DFT results

ordered Cd0.5Hg0.5Se0.5Te0.5 (11-20) (P3m1) (d_slab = 8.8 Å) was studied in DFT (LDA), where its mean NN distance equals 2.622 Å, its film thickness t from the outermost nuclear positions equals 7.377 Å and its separation of the closest pair of atoms equals 2.550 Å.
Within DFT-PBE, the (11-20) surface of Bi2Te3-type In2Te3 (R-3m) (6.4 Å film) is found to have a mean NN distance of 2.903 Å, a film thickness t from the outermost nuclear positions of 4.609 Å and a separation of the closest pair of atoms of 2.820 Å.
The (001) face of BaSi (barium monosilicide) (Cmcm) (d_slab = 10.2 Å) was studied in DFT-PBEsol, where its mean NN distance equals 2.873 Å, its film thickness t from the outermost nuclear positions equals 8.845 Å and its separation of the closest pair of atoms equals 2.375 Å.
Within DFT-PBE, CoSiV (110) (F-43m) (d_slab = 7.7 Å) is found to have a mean NN distance of 2.268 Å, a film thickness t from the outermost nuclear positions of 5.665 Å and a separation of the closest pair of atoms of 2.247 Å.
Within DFT-PBEsol, CdCrTe2 (010) (R3m) (d_slab = 8.9 Å) is found to have a mean NN distance of 2.681 Å, a film thickness t from the outermost nuclear positions of 6.416 Å and a separation of the closest pair of atoms of 2.580 Å.
Ni3Pd2 (100) (C2/m) (d_slab = 7.3 Å) was studied in DFT-PBEsol, where its mean NN distance equals 2.479 Å, its film thickness t from the outermost nuclear positions equals 6.333 Å and its separation of the closest pair of atoms equals 2.458 Å.
The (11-20) surface of In2AlSbAs2 (P3m1) (8.7 Å film) was studied in DFT-PBE, where its mean NN distance equals 2.601 Å, its film thickness t from the outermost nuclear positions equals 7.799 Å and its separation of the closest pair of atoms equals 2.453 Å.
Within DFT (r2SCAN), AlAsIn2P2 (010) (Cm) (d_slab = 6.2 Å) is found to have a mean NN distance of 2.431 Å, a film thickness t from the outermost nuclear positions of 4.752 Å and a separation of the closest pair of atoms of 2.312 Å.
The (100) surface of beta-GaAlO3 (C2/m) (5.9 Å film) was studied in DFT-PBE, where its mean NN distance equals 1.856 Å, its film thickness t from the outermost nuclear positions equals 4.068 Å and its separation of the closest pair of atoms equals 1.835 Å.
A nanosheet of ε-gallium monoselenide (thickness of 3 layers) was studied in PBE+D3(BJ), where its mean NN distance equals 2.461 Å, its z_max − z_min of the atomic positions equals 20.67 Å and its average interlayer spacing equals 7.930 Å.
Within DFT-PBEsol, the (001) face of PdP2 (palladium diphosphide) (C2/c) (d_slab = 7.5 Å) is found to have a mean NN distance of 2.221 Å, a film thickness t from the outermost nuclear positions of 6.191 Å and a separation of the closest pair of atoms of 2.159 Å.
A (100) film of Pt2GeSi (about 8 Å thick ({110} on the underlying tetragonal axes), with Ti for the outermost Ge) was studied in DFT-PBE, where its mean NN distance equals 2.479 Å, its z_max − z_min of the atomic positions equals 5.063 Å and its minimum distance d_min from a substitution site to any atom in the rest of the slab equals 2.456 Å.
A nanosheet of PbBr2 (plumbous bromide) (Cmce) (thickness of 4 layers) was studied in rev-vdW-DF2, where its mean NN distance equals 3.052 Å, its z_max − z_min of the atomic positions equals 22.95 Å and its average interlayer spacing equals 6.513 Å.
Within DFT-PBE, ordered In0.2Ga0.4Al0.4As (11-20) (R3m) (d_slab = 6.2 Å) is found to have a mean NN distance of 2.491 Å, a film thickness t from the outermost nuclear positions of 4.931 Å and a separation of the closest pair of atoms of 2.448 Å.
Within DFT-PBEsol, the (111) face of Cu (copper) (Fm-3m) (d_slab = 16.5 Å) is found to have a mean NN distance of 2.511 Å, a film thickness t from the outermost nuclear positions of 14.35 Å and a separation of the closest pair of atoms of 2.506 Å.
Within DFT-PBEsol, ordered Ge0.5Si0.5O2 (110) (C2221) (d_slab = 5.0 Å) is found to have a mean NN distance of 1.672 Å, a film thickness t from the outermost nuclear positions of 2.372 Å and a separation of the closest pair of atoms of 1.637 Å.